DFT results

We ran r²SCAN on a neutral Ni vacancy (4-fold site) in Ca2Ni3CuGa4 (P-4m2) (30-atom cell, from the pure elements) and found that its E_f is 0.62 eV.
We ran r²SCAN on a neutral O vacancy (next to 1 Sn) in Ba4LaSn3O12 (Im-3m) (40-atom cell, from the pure elements) (remark: doubtful: it includes the strain energy of another functional's geometry) and found that its E_f is 0.34 eV.
When Nb2Au12ZnNi (I4/mmm) is calculated with GGA-PBEsol (remark: doubtful: the cell and its end members may not have kept one structure), the E_mix (ref. NbAu6Ni and NbAu6Zn, both P4/mmm) is -2.142 meV per atom.
We ran r²SCAN on a (100) film of HfPd2Au6 (about 12 Å thick (on the ordered crystal's own axes), with Ag for the outermost Au) and found that its theoretical VBM–CBM gap is 0.00 eV.
We ran r²SCAN on Bi substituting for Mg in MgV2O4 (I41/amd) (1 in 4) (remark: not the ground state) and found that its length of lattice vector a is 6.027 Å, its cell length c is 8.531 Å, its average of the 4 shortest interatomic distances from the doping site is 2.195 Å and its change in average atomic volume is 4.922 %.
When RbPO3 (P2_1/c) is calculated with HSE, the theoretical width of the largest electronic gap close to EF is 6.996 eV and the theoretical HOMO-LUMO energy gap ΔEHL is 6.996 eV.
When a (110) film of TaNiAl2 (roughly 8 angstroms thick, using the ordered phase's crystallographic axes, outermost aluminum atoms replaced by titanium) is calculated with HSE, the work function Φ is 4.47 eV.
We ran r²SCAN on Pb substituting for Sb in TiNb2Sb (P42/mmc) (1 in 8) and found that its near-Fermi-level density of states (DOS, window half-width ≈ 0.4 eV) is 1.028 states/eV per atom.
When a (100)-oriented CaMnAsH surface (P4/nmm) (3.8 Å slab) is calculated with LDA, the net magnetic moment μ is 0.84 μB per atom.
We ran vdW-DF3-opt2 on a (10-10)-oriented Hf3C2N surface (P-3m1) (8.4 Å slab) and found that its near-Fermi-level density of states (DOS, window half-width ≈ 0.2 eV) is 0.562 states/eV per atom.
We ran GGA-PBEsol on Zr2Co2Sn (Cmmm) and found that its cell volume per atom is 17.0 Å3/atom.
When the F_N defect in ZrWN (P4/nmm) (1-in-8 replacement) is calculated with r2SCAN+SOC, the near-Fermi-level density of states (DOS, window half-width ≈ 0.4 eV) is 0.816 states/eV per atom.